We ran r²SCAN on V5NiPt4 (space group P4/mmm) and found that its nearest neighbours (V–Ni) is 2.56 Å, its nearest neighbours (Pt–Pt) is 2.69 Å and its nearest neighbours (V–V) is 2.69 Å.
We ran r²SCAN on Ba2CCo2Ge2 (space group P-1) and found that its nearest neighbours (Co–C) is 1.72 Å, its nearest neighbours (Co–Ge) is 2.31 Å and its nearest neighbours (Ba–C) is 2.87 Å.
We ran r²SCAN on the yttrium silver selenide Y5AgSe4 (space group C2/m) and found that its nearest neighbours (Ag–Y) is 2.87 Å and its nearest neighbours (Y–Se) is 2.88 Å.
We ran r²SCAN on intermetallic AgAuIn4 (space group P4/mmm) and found that its nearest neighbours (Au–In) is 2.85 Å and its nearest neighbours (Ag–In) is 2.86 Å.
We ran r²SCAN on the silver germanide Ag7Ge (space group Fm-3m) and found that its nearest neighbours (Ag–Ag) is 2.90 Å and its nearest neighbours (Ag–Ge) is 2.90 Å.
When Ti2FeCoIr2Al2 (space group P-4m2) is calculated with r²SCAN, the nearest neighbours (Co–Al) is 2.58 Å, the nearest neighbours (Ir–Al) is 2.58 Å, the nearest neighbours (Ti–Fe) is 2.58 Å and the nearest neighbours (Ti–Ir) is 2.58 Å.
We ran r²SCAN on intermetallic NbRh (space group Pmma) and found that its nearest neighbours (Nb–Rh) is 2.75 Å.
When the lithium cadmium chromium fluoride LiCd2CrF8 (space group Cmmm) is calculated with r²SCAN+U, the nearest neighbours (Li–F) is 1.89 Å, the nearest neighbours (Cr–F) is 1.92 Å and the nearest neighbours (Cd–F) is 2.19 Å.
We ran r²SCAN+rVV10 on Ce2Th2Te7 (space group Cm) and found that its nearest neighbours (Ce–Te) is 3.13 Å and its nearest neighbours (Th–Te) is 3.13 Å.
We ran r²SCAN on intermetallic RhCu4Zn5 (space group P4/mmm) and found that its nearest neighbours (Cu–Zn) is 2.52 Å and its nearest neighbours (Rh–Zn) is 2.57 Å.
When CNSc6Zn2 (space group Fm-3m) is calculated with r²SCAN, the nearest neighbours (Sc–N) is 2.22 Å, the nearest neighbours (Sc–C) is 2.23 Å and the nearest neighbours (Sc–Zn) is 3.14 Å.
When Y3AgZn3 (space group C2/m) is calculated with r²SCAN, the nearest neighbours (Ag–Zn) is 2.56 Å, the nearest neighbours (Zn–Zn) is 2.58 Å and the nearest neighbours (Y–Zn) is 2.97 Å.
We ran r²SCAN on intermetallic Ca2Co (space group I4/mmm) and found that its nearest neighbours (Ca–Co) is 3.04 Å.
When intermetallic BaCa6Mg6 (space group Immm) is calculated with r²SCAN, the nearest neighbours (Mg–Mg) is 3.30 Å, the nearest neighbours (Ca–Mg) is 3.44 Å, the nearest neighbours (Ca–Ca) is 3.51 Å and the nearest neighbours (Ba–Ca) is 3.95 Å.
When the lanthanum indium carbide La4In2C (space group I41/amd) is calculated with r²SCAN, the nearest neighbours (La–C) is 2.50 Å and the nearest neighbours (In–In) is 3.56 Å.
We ran r²SCAN on Cd2Cl2F5K3 (space group I4/mmm) and found that its nearest neighbours (Cd–F) is 2.19 Å, its nearest neighbours (Cd–Cl) is 2.55 Å and its nearest neighbours (K–F) is 2.98 Å.
When intermetallic La3Ag2Zn3 (space group Cmcm) is calculated with r²SCAN, the nearest neighbours (Zn–Zn) is 2.58 Å, the nearest neighbours (Ag–Zn) is 2.71 Å, the nearest neighbours (La–Zn) is 3.10 Å and the nearest neighbours (La–Ag) is 3.18 Å.
We ran r²SCAN on the magnesium manganese scandium sulfide Mg2Mn3ScS8 (space group C2/m) and found that its nearest neighbours (Mn–S) is 2.35 Å, its nearest neighbours (Mg–S) is 2.43 Å and its nearest neighbours (Sc–S) is 2.54 Å.
We ran r²SCAN+U on A-site-ordered perovskite BiCu3Mn4O12 and found that its nearest neighbours (Mn–O) is 1.93 Å, its nearest neighbours (Cu–O) is 1.95 Å and its nearest neighbours (Bi–O) is 2.57 Å.
We ran r²SCAN on intermetallic ScHf3 (space group Pmmn) and found that its nearest neighbours (Hf–Hf) is 3.12 Å and its nearest neighbours (Sc–Hf) is 3.13 Å.
We ran r²SCAN+U on RbMnNpBr6 (space group P-31c) and found that its nearest neighbours (Mn–Br) is 2.72 Å, its nearest neighbours (Np–Br) is 2.92 Å and its nearest neighbours (Rb–Br) is 3.45 Å.
When the manganese tantalum sulfide Mn2TaS6 (space group C2/m) is calculated with r²SCAN+rVV10, the nearest neighbours (Mn–S) is 2.26 Å and the nearest neighbours (Ta–S) is 2.32 Å.
When intermetallic Zr4Bi3 (space group I-43d) is calculated with r²SCAN, the nearest neighbours (Zr–Bi) is 3.02 Å.
When As4Ni2Pd2TiZr2 (space group Pm) is calculated with r²SCAN, the nearest neighbours (Ni–As) is 2.32 Å, the nearest neighbours (Pd–As) is 2.44 Å, the nearest neighbours (Zr–As) is 2.61 Å and the nearest neighbours (Ti–As) is 2.63 Å.
When intermetallic Sc3Mn2Ga6 (space group Pnma) is calculated with r²SCAN, the nearest neighbours (Mn–Ga) is 2.43 Å and the nearest neighbours (Sc–Ga) is 2.72 Å.
We ran r²SCAN+rVV10 on Br2ClCsSr (space group P4/mmm) and found that its nearest neighbours (Sr–Cl) is 2.80 Å, its nearest neighbours (Sr–Br) is 2.97 Å and its nearest neighbours (Cs–Br) is 4.08 Å.
We ran r²SCAN+U on the cadmium nickel fluoride CdNiF5 (space group C2/c) and found that its nearest neighbours (Ni–F) is 1.79 Å and its nearest neighbours (Cd–F) is 2.18 Å.
When the thallium aluminum vanadium fluoride TlAlVF6 (space group Imma) is calculated with r²SCAN+U, the nearest neighbours (Al–F) is 1.79 Å, the nearest neighbours (V–F) is 2.07 Å and the nearest neighbours (Tl–F) is 2.68 Å.
When the potassium sodium chromium hydride K2NaCrH6 (space group Fm-3m) is calculated with r²SCAN, the nearest neighbours (Cr–H) is 1.75 Å, the nearest neighbours (Na–H) is 2.30 Å and the nearest neighbours (K–H) is 2.88 Å.
When CsCoCrCl6 (space group C2) is calculated with r²SCAN+U+rVV10, the nearest neighbours (Cr–Cl) is 2.36 Å, the nearest neighbours (Co–Cl) is 2.44 Å and the nearest neighbours (Cs–Cl) is 3.41 Å.
We ran r²SCAN on intermetallic La2MgAg (space group P4/mmm) and found that its nearest neighbours (La–Ag) is 3.31 Å and its nearest neighbours (La–Mg) is 3.43 Å.
When O8RbTe2Y (space group C2/c) is calculated with r²SCAN, the nearest neighbours (Te–O) is 1.84 Å, the nearest neighbours (Y–O) is 2.19 Å and the nearest neighbours (Rb–O) is 2.83 Å.